First-principles data

orthorhombic InGa4P4Sb (Imm2), neutral Ga vacancy (next to 3 P and 1 Sb), 30-atom host supercell, chemical potentials taken from the elemental phases / DFT (LDA) (remark: doubtful: it includes the strain energy of another functional's geometry) / defect formation energy 1.78 eV
monoclinic Hg3Zn5S8 (Pm), neutral S vacancy (site 7 of 8), 32-atom host supercell, chemical potentials taken from the elemental phases / DFT (r2SCAN) / defect formation energy 2.30 eV
orthorhombic Ga4PAs2Sb (Amm2), neutral As antisite on the P site, 32-atom host supercell, chemical potentials taken from the elemental phases / DFT-PBEsol / defect formation energy 0.04 eV
orthorhombic CaScHf2N4 (Imma), neutral N vacancy (next to 2 Ca, 3 Hf and 1 Sc), 32-atom host supercell, chemical potentials taken from the elemental phases / BEEF-vdW (remark: doubtful: it includes the strain energy of another functional's geometry) / defect formation energy 3.92 eV
rhombohedral Ga3Al2P2Sb3 (R3m), neutral Ga antisite on the Al site (next to 3 P and 1 Sb), 30-atom host supercell, chemical potentials taken from the elemental phases / r2SCAN+SOC (remark: doubtful: it includes the strain energy of another functional's geometry) / defect formation energy 0.39 eV
rhombohedral Sc4RhZnGa2 (R-3m), neutral Ga antisite on the Rh site, 32-atom host supercell, chemical potentials taken from the elemental phases / SevenNet-0 (machine-learned potential) / defect formation energy 0.70 eV
cubic TaMnCo2 (Fm-3m), neutral Ta vacancy, 32-atom host supercell, chemical potentials taken from the elemental phases / r2SCAN+rVV10 / defect formation energy 4.47 eV
monoclinic Mo2Re2S7Se (Pm), neutral Mo vacancy (next to 5 S and 1 Se), 24-atom host supercell, chemical potentials taken from the elemental phases / SevenNet-0 (machine-learned potential) (remark: doubtful: it includes the strain energy of another functional's geometry) / defect formation energy 4.30 eV